Computed values

Q: What does HSE06 give for a Cl-on-Te substitution in CdTe (cadmium(II) telluride) (ground-state structure at each charge state q) (remark: energies and stresses disagree on it; not checked against measurements)?
A: The relaxation volume of the defect with charge +1, electron chemical potential at the VBM is 0.3 Å3 and the relaxation volume ΔV_rel of the +1 charge state, Fermi energy at the conduction band edge is 14.1 Å3.

Q: What does ωB97M-V/C-PCM//B3LYP-D4 give for the aqueous cleavage of the Si-O bond of Si(OH)3-OGa(OH)2(H2O) (a cluster model of a silicate of Ga) by HF (3 further explicit waters, etchant at 1 mol/L, associative path) (remark: this method missed its lab check; the change with temperature is unreliable; the metal has fewer neighbors than in many solids, so may react far more easily than its film; the metal may hold too few waters; forms with a further bridge, which can be much lower, were left out)?
A: The common logarithm of the transition-state theory (TST) rate per bond per second in 1 molar etchant at 80 °C is 3.8.

Q: What does ωB97M-V/SMD//B3LYP-D4 give for H3O⁺-driven hydrolytic Si–C bond breaking in aqueous solution for SiF3–C2H5, a cluster model of an unexposed or plasma-treated low-k film (3 additional explicit H₂O, etchant at 1 mol L⁻¹, associative reaction path) (remark: this method missed its lab check; probably too high, as the hydronium must stay beside the bond)?
A: The Gibbs free energy of activation ΔG‡ at 25 °C for the greatest climb from the reactants or any previously reached minimum is 182.2 kJ/mol, the common logarithm of the transition-state theory (TST) rate per bond per second in 1 molar etchant at 25 °C is -19.1 and the log10 of the bimolecular Eyring rate constant per bond (L mol⁻¹ s⁻¹, 25 °C, dilute limit) is -19.1.

Task: estimate the RPBE-D3(0) on r2SCAN+rVV10 geometries result for one Br atom on a free-standing graphene sheet with a double-vacancy defect (TS geometry for crossing the membrane) (remark: bonds of the sheet break open).
Answer: M_tot (spin) 1 Bohr magnetons

Q: What does r2SCAN+rVV10 give for the reaction O(surface) + H2S(g) → S(surface) + H2O(g) on rearranged form of bare monoclinic ZrO2(001), after replacing 11.2 O per nm² by S (cell area 1.07 nm²) (remark: not checked against measurements; a rebuilt layer, which a real surface needn't reach)?
A: The average ΔE of reaction over the coverage range from zero to the present coverage is 0.29 eV and the mean ΔE_rxn from 8.4 nm⁻² up to this coverage is 0.61 eV.

Q: What does optB88-vdW//rev-vdW-DF2 give for the reaction Ru(C2H5)Cp(CO)2* → Ru(cyclo[CCHCHCHCH])(C2H5)(CO)2* + H* on Ru(10-15) precovered with 8.9 CO per nm² (A = 1.69 nm²) (remark: the same calculation in rev-vdW-DF2 missed its lab check on clean surfaces' barriers; the barrier may be far too high, as the path may not begin at the reactant's lowest pose)?
A: The reaction barrier measured from the adsorbed reactant is 1.14 eV.

Q: What does ωB97M-V/SMD//B3LYP-D4 with no outer waters give for the aqueous conversion of [Ce(C2H4O7P2)(H2O)4]⁻ (roughly pentagonal bipyramidal, doublet, ligand bound by 3 phosphoryl O, protonated at alcohol O) to [Ce(C2H5O7P2)(OH)(H2O)5]⁻ (square antiprismatic, doublet, ligand bound by 2 phosphoryl O, protonated at alcohol O and phosphoryl O) (balanced by liquid water; ligand, in any protonation state: 1-hydroxyethane-1,1-diphosphonate) (remark: not checked against measurements)?
A: The change in standard Gibbs free energy at 25 °C is 25.0 kJ/mol.

Task: estimate the r2SCAN with HSE06 band edges result for an Er-on-C substitution in Si2CN4 (silicon carbodiimide nitride) [Aea2] (μ_Er = -5.01 eV and μ_C = 0 eV, referenced to the elements) (remark: the host itself is unstable; the chemical potentials are unsure; not converged with the cell's size; an unsure finite-size correction; the guest's 4f shell is frozen; not checked against measurements).
Answer: formation energy in the +3 charge state with the Fermi level at the valence band maximum 1.23 eV, formation energy in the -4 charge state with the Fermi level at the valence band maximum 23.70 eV and formation energy in the -5 charge state with the Fermi level at the valence band maximum 30.06 eV

Task: estimate the HSE06-D3(BJ)//r2SCAN+rVV10 result for the reaction Fe* + Cl* + CH4(g) → Fe(CH3)* + HCl(g) at a top Fe atom (originally bonded to 5 Cl) on FeCl2 surface with (10-14) orientation (cell area 1.50 nm²) (remark: not checked against measurements).
Answer: reaction energy of ligand uptake 2.45 eV

Task: estimate the RPBE//r2SCAN+rVV10 result for the ligand transfer F* + NbCl5 → Cl* + NbFCl4, which hands Cl to a top Ga atom (originally bonded to 5 F) on GaF3(01-12), fivefold site (cell area 2.01 nm²) (remark: r2SCAN+rVV10 missed its lab check on barriers; a lower path may exist; no saddle was found; the ligand ends on another atom).
Answer: intrinsic barrier from the adsorbed state -0.18 eV

Task: estimate the transition-state theory with Eckart tunneling on ωB97M-V//ωB97X-D3(BJ) result for the reaction of Nb(CH3)3Cl2 with HI to form Nb(CH3)3ClI and HCl in the gas phase (remark: this method missed its lab check on rates).
Answer: log10 P_rxn (per collision, T = 100 °C, high-pressure limit) -12.9, log10 P_rxn (per collision, T = 200 °C, high-pressure limit) -11.0, log10 P_rxn (per collision, T = 300 °C, high-pressure limit) -9.8 and log10 P_rxn (per collision, T = 400 °C, high-pressure limit) -8.8

Task: estimate the r2SCAN + transition-state theory result for a N2 molecule at an interstitial site in amorphous InGaZnO with an In:Ga:Zn ratio of 1:1:2 (averaged over sites lining the voids) (remark: a learned potential made the glass; not checked against measurements; a lower hop is often missed; one hop doesn't show how mobile it is).
Answer: log10 rate of the lowest-barrier N2 diffusion hop, in s⁻¹, charge state 0, T = 100 °C -12.6, log10 rate of the lowest-barrier N2 diffusion hop, in s⁻¹, charge state 0, T = 250 °C -5.3 and log10 rate of the lowest-barrier N2 diffusion hop, in s⁻¹, charge state 0, T = 400 °C -1.3

Task: estimate the HSE06 ΔSCF on r2SCAN+rVV10 geometries result for a Si atom (in C3H9Si; bonded to 3 C, and to O of the surface) of reacted SiMe3Cl (split into C3H9Si (on O) and Cl (on Al)) on clean α-Al2O3(1-102) (adsorption density 0.82 nm⁻²) (remark: its lab check passed, but had no case like this; other products may be lower).
Answer: Si 2p3/2 core ionization energy (relative to the vacuum level of the surface with no adsorbate, calibrated using one experimental peak) 106.44 eV

Q: What does G0W0@ωB97X-D3(BJ)//ωB97X-D3(BJ) give for gaseous SnMe(OH)2 (name: dihydroxo(methyl)tin) (remark: not checked against measurements)?
A: The negative of the energy of occupied level 7 relative to vacuum, counted from the highest, degenerate levels grouped is 12.2 eV, the negative of the energy of occupied level 8 relative to vacuum, counted from the highest, degenerate levels grouped is 13.4 eV, the negative of the energy of occupied level 9 relative to vacuum, counted from the highest, degenerate levels grouped is 13.9 eV, the negative of the energy of occupied level 10 relative to vacuum, counted from the highest, degenerate levels grouped is 14.6 eV, the negative of the energy of occupied level 11 relative to vacuum, counted from the highest, degenerate levels grouped is 16.1 eV and the negative of the energy of occupied level 12 relative to vacuum, counted from the highest, degenerate levels grouped is 17.1 eV.

Q: What does B2GP-PLYP-D3(BJ)//ωB97X-D3(BJ) give for the gas-phase dissociation GeF(hmds) → Ge(hmds) + F (hmds: bis(trimethylsilyl)amido) (remark: not checked against measurements)?
A: The BDE(0 K) is 5.53 eV.

Task: estimate the ωB97M-V/SMD//B3LYP-D4 result for the aqueous oxidation of the Si-Sb bond of SiF3-SbH2 (a cluster model of antimony-doped silicon) by H2O2 (3 further explicit waters, etchant at 1 mol/L, multistep oxidation) (remark: this method missed its lab check).
Answer: ΔG of the reactant complex vs. separated reactants (25 °C) 29.9 kJ/mol, relative Gibbs energy of TS1 (Si-O bond forming and H transfer, 25 °C, separated reactants taken as zero) 38.0 kJ/mol, Gibbs free energy of the intermediate (adduct) relative to the separated reactants at 25 °C 33.9 kJ/mol, G_rel of TS2 (Sb–O formation, Si–Sb and O–O scission, H-transfer, 25 °C, zero at isolated reactants) 60.1 kJ/mol and ΔG(separated reactants → product complex) at 25 °C -420.4 kJ/mol

Task: estimate the G0W0@ωB97X-D3(BJ)//ωB97X-D3(BJ) result for gaseous Hf(NMe2)(OH) (name: (dimethylamido)(hydroxo)hafnium) (remark: not checked against measurements).
Answer: negative of the energy of occupied level 13 relative to vacuum, counted from the highest, degenerate levels grouped 27.4 eV and negative of the energy of occupied level 14 relative to vacuum, counted from the highest, degenerate levels grouped 29.9 eV

Task: estimate the rev-vdW-DF2 result for the reaction Al(C2H5)* + H* → Al* + C2H6* on Al-terminated D023-ZrAl3(110) (remark: this method missed its lab check).
Answer: activation barrier with respect to the separately adsorbed reactants 1.77 eV

Task: estimate the r2SCAN + one-dimensional multiphonon theory with HSE06 coupling result for a complex of a B-on-C substitution and a Mg-on-Si substitution in 4H-carborundum (quasi-cubic (k) C and Si sites, total magnetic moment 0 μ_B for q = -1 and 1 μ_B for q = -2, metastable configuration for q = -1) (remark: other routes probably dominate; such values missed their lab check badly, and real capture can be far faster).
Answer: direct multiphonon electron capture cross-section at 300 K, charge state -1 7e-20 cm²

Q: What does rev-vdW-DF2 give for the band of the skeletal bend at B bonded to two F and Mo (the lower in wavenumber of 2 such; one mode per cell) at the reacting site before the step F* + BF2* → BF3 (earlier: BF3 dissociates at its bond to F) on bare Mo(110) (1.1 nm² cell) (remark: such values missed their lab check in r2SCAN+rVV10)?
A: The vibrational frequency in the harmonic approximation is 385 1/cm.

Task: estimate the HSE06 on r2SCAN geometries result for an O atom (bonded to 1 Ga and 2 Zn; 3.16 Å from the defect) at interstitial H (charge -1; as H on metal; nearest metals Zn at 1.6 Å, Zn at 1.8 Å, Ga at 2.9 Å, Zn at 3.2 Å and Zn at 3.3 Å) in amorphous ternary oxide containing gallium and zinc in a mole ratio of 1 to 1 (remark: such values missed their lab check; a learned potential made the glass; usually not the lowest form at this charge).
Answer: ¹⁷O quadrupole coupling constant (C_Q) 4.94 MHz

Q: What does r²SCAN give for vacancy-mediated Au diffusion in VN (vanadium mononitride) [P-6m2] (on the V sublattice, in a pair with one V vacancy) (remark: not checked against measurements; a structure wasn't relaxed in its final electronic state; activation energies built on it missed their lab check)?
A: The in-plane migration barrier, (001) plane is 3.05 eV, the upper bound on the barrier to 3D long-range migration, Em is 3.16 eV and the energy of the highest solute–vacancy exchange transition state above the lowest-energy solute–vacancy pair is 2.46 eV.

Task: estimate the LAK on r2SCAN geometries result for heavily beryllium-doped 4H-SiC (P6_3mc) with 1.56% carbon-site substitution (7.6×10²⁰ cm⁻³) (periodic supercell, dopant charge state q = 0, k site next to 4 Si, undoped r2SCAN cell parameters, site point group 3m, SOC not included) (remark: not checked against measurements; another form is close in energy, and other methods may prefer it; the valence band edge is ill-defined).
Answer: theoretical center energy of the second-lowest minority-spin in-gap band relative to Ev 1.59 eV, theoretical lowest energy of the second-lowest minority-spin intragap impurity band above the VB edge 1.37 eV, theoretical maximum energy of the second-lowest minority-spin in-gap impurity band above the VBM 1.77 eV, filled fraction of the second-lowest in-gap impurity band (minority spin) 0.0 %, localization on Be of the next-to-lowest minority-spin impurity band in the gap 26 % and 2nd-lowest minority-spin in-gap IB weight on Be's neighbors 34 %

Task: estimate the GGA-PBEsol result for rutile TiO2 with 1 Zn substituting for Ti and 1 Zn interstitial per 8 formula units (lowest-energy ordering found, stress-free lattice, symmetry P1, ideal rutile axes chosen so that a ≤ b, single domain, mechanically clamped response at 0 K) (remark: the same calculation in r2SCAN+rVV10 missed its lab check; functionals give different forms of the rutile cell; functionals disagree on whether it's polar; the cell is polar, so this may be a frozen ferroelectric's response; undoped rutile TiO2 comes out much too soft).
Answer: large-signal εr (E ∥ c, ±1 MV/cm) 49.7, ΔPc at 1 MV/cm (E ∥ c, stiffer sense) 4.26 μC cm⁻², capacitive energy density on charging to 1 MV/cm along +c or −c, whichever is dielectrically stiffer 2.12 J/cm³, induced polarization at 1 MV/cm in the softer direction along the c axis 4.37 μC cm⁻² and Wst at 1 MV/cm (field along the softer of ±c) 2.18 J/cm³

Task: estimate the GGA-PBEsol result for a single Ge adatom on Rh(100) (remark: not checked against measurements).
Answer: energy of adsorption from the free atom (negative for stable adsorption) -6.248 eV

Q: What does PBEsol (partly with r2SCAN force constants) + T-matrix and Boltzmann transport give for a Gd-on-In substitution in InAs (indium(III) arsenide) (charge state q = 0) (remark: the same calculation in r2SCAN missed its lab check; the host's gap nearly or wholly closes in this functional)?
A: The defect concentration nd that lowers κL by 10% at 300 K is 4.3e+18 cm⁻³ and the defect concentration nd that lowers κL by 50% at 300 K is 1e+20 cm⁻³.

Task: estimate the ωB97X-D3(BJ) result for the gas-phase ligand-exchange reaction RuOF4 + AlI3 → RuOF3I + AlFI2.
Answer: relative entropy ΔS of the singlet TS in step 2 of 2 at 298 K and 1 bar (separated reactants as zero) -180.3 J/(mol K) and ΔZPE‡ relative to separated reactants (singlet path, step 2 of 2) 1.5 kJ/mol

Task: estimate the RPBE-D3//r2SCAN+rVV10 result for ZrCl4 adsorbed on GaN(10-10) carrying a single NH2 on every top-layer Ga and a single H on every top-layer N (molecularly adsorbed at 1.01 per nm²) (remark: not checked against measurements).
Answer: adsorption energy (negative if bound) -2.14 eV

Task: estimate the r2SCAN with a full core hole result for a hydroxyl's O at interstitial H (charge +1) in a-InGaZnO4 obtained at a quenching rate of 270 K ps⁻¹ (remark: such values missed their lab check; a learned potential made the glass; some sites include a lasting rearrangement of the glass).
Answer: O K-edge NEXAFS centroid shift from the defect-free reference at the same atom, averaged over 6 sites with 1 In, 1 Ga and 1 Zn nearest neighbors 1.14 eV and first-moment (centroid) shift ΔE of the O K-edge absorption versus the same atom in the defect-free host, mean for the 6 sites coordinated to 1 In and 2 Zn 0.81 eV

Task: estimate the r2SCAN on HSE06 geometries result for a complex of an Al-on-Ga substitution and a Li-on-Ga substitution in monoclinic gallia (charge +1, spin 3/2, on the Ga site with 4 O at a mean 1.84 Å and the Ga site with 6 O at a mean 2.00 Å, about C1 symmetry, nucleus: O with 2 Ga at 1.89 to 2.01 Å and 1 Li at 1.93 Å, 3.05 Å from the atom with the most spin) (remark: the ground state is unsure; in a test radical the isotropic part was over 25% off the all-electron value).
Answer: ¹⁷O isotropic hyperfine coupling constant -34.2 MHz and axial component of the ¹⁷O hyperfine tensor, (A∥ − A_iso)/2 -38.4 MHz

Q: What does transition-state theory on HSE06//r2SCAN+rVV10 with r2SCAN+rVV10's prefactor give for a single Na adatom on H-terminated Si(111) (one H per surface Si atom) (remark: the same calculation in r2SCAN+rVV10 missed its lab check on barriers; the program warned about an electronic state; only a scale, as the barrier is under 3 kT)?
A: The adatom hop rate per path along the easy diffusion direction at 400 °C is 1.5e+11 s⁻¹.

Task: estimate the HSE06 on r2SCAN geometries result for an In atom (bonded to 6 O at 2.12 to 2.36 Å) in amorphous ternary oxide containing indium and gallium in a mole ratio of 1 to 2 (melt-quench model no. 6, without defects) (remark: such values missed their lab check, which had only other elements; a learned potential made the glass).
Answer: indium-115 quadrupolar coupling C_Q -156 MHz